| Formula | Space group | Functional | Remark | Bulk over shear modulus | Longitudinal sound speed [km/s] | Transverse sound speed [km/s] | Mean sound speed [km/s] | Debye temperature [K] | Minimum lattice thermal conductivity [W/(m K)] |
|---|---|---|---|---|---|---|---|---|---|
| TiMnRh6 | P4/mmm | r²SCAN | metallic, and in good metals electrons carry most of the heat | 1.87 | 6.09 | 3.40 | 3.79 | 469 | 1.2 |
| AgZnAsS3 | Cc | r²SCAN | - | 2.08 | 4.13 | 2.23 | 2.49 | 269 | 0.63 |
| BaAl2TiO6 | C2/c, no. 15 | r²SCAN | - | 4.72 | 6.16 | 2.50 | 2.84 | 350 | 1.1 |
| Th2AlH4 | I4/mcm | r²SCAN | metallic, and in good metals electrons carry most of the heat | 1.47 | 4.72 | 2.82 | 3.12 | 389 | 1.0 |
| Mg4Zr3 | I4/mmm, no. 139 | r²SCAN | metallic, and in good metals electrons carry most of the heat | 1.79 | 5.18 | 2.93 | 3.26 | 344 | 0.77 |
| Ba3SrMg8 | P3m1 | r²SCAN | metallic, and in good metals electrons carry most of the heat | 1.60 | 3.86 | 2.26 | 2.50 | 231 | 0.45 |
| CaCu2Sn2 | C2/m, no. 12 | r²SCAN | metallic, and in good metals electrons carry most of the heat | 2.21 | 4.17 | 2.22 | 2.48 | 267 | 0.63 |
| V3Ir4Al8 | Pm-3m, no. 221 | r²SCAN | metallic, and in good metals electrons carry most of the heat | 1.85 | 5.93 | 3.33 | 3.70 | 452 | 1.2 |
| CuInCr4Te8 | F-43m, no. 216 | r2SCAN+rVV10 | metallic, and in good metals electrons carry most of the heat | 2.30 | 3.85 | 2.02 | 2.26 | 225 | 0.49 |
| Cr2TiS4 | C2/m | r²SCAN | - | 1.51 | 6.40 | 3.80 | 4.20 | 482 | 1.2 |
| InOF | Fddd, no. 70 | r²SCAN | - | 2.48 | 6.10 | 3.13 | 3.50 | 448 | 1.3 |
| Ca2Rh2In | P4/mbm, no. 127 | r²SCAN | metallic, and in good metals electrons carry most of the heat | 2.23 | 4.51 | 2.39 | 2.67 | 286 | 0.67 |